DFT results

formula	space group	system	observed	functional	remark	calculated Eg [eV]
B1 cesium chloride	-	-	CsCl (Pm-3m): band gap = 8.0 eV	HSE06@PBE	-	6.29
rock salt barium sulphide	-	at a pressure of 1 GPa	BaS (Fm-3m) at ambient pressure: band gap = 3.78 eV	GW (G₀W₀@PBE)	-	3.45
NaTlSe2	R-3m, no. 166	-	-	DFT (LDA)	doubtful: the gap is so narrow that the bands may be crossed or inverted	0.03
MgBe2N2	P-3m1, no. 164	under uniaxial strain of -0.5% in the [0001] direction	-	GW (G₀W₀@PBE)	-	5.67